Calculated properties

| Formula | Symmetry | System | Theory | Remark | Highest zone-center phonon frequency [cm⁻¹] |
|---|---|---|---|---|---|
| CaH4O2Br2 | C2/m, no. 12 | - | vdW-DF-cx | without LO-TO splitting | 3334 |
| YAsO3 | R3m, no. 160 | - | PET-MAD-S 1.6 (machine-learned potential) | without LO-TO splitting | 732 |
| corundum-type vanadium sesquioxide | - | -2.4% biaxial strain in the (10-10) plane | r2SCAN meta-GGA | without LO-TO splitting | 590 |
| KTaN2 | I-42d, no. 122 | - | PET-MAD-S 1.6 (machine-learned potential) | without LO-TO splitting | 941 |
| BAl4As4Sb | I-4m2, no. 119 | - | DFT (PBEsol) | without LO-TO splitting | 552 |
| W2GeSi3 | C2, no. 5 | - | DFT (PBEsol) | without LO-TO splitting | 373 |
| Fe2CoGe | P4/mmm | - | PET-OMat-S (machine-learned potential) | without LO-TO splitting | 277 |
| SrMgPtGe2 | I-4m2, no. 119 | - | PET-OMat-S (machine-learned potential) | without LO-TO splitting | 277 |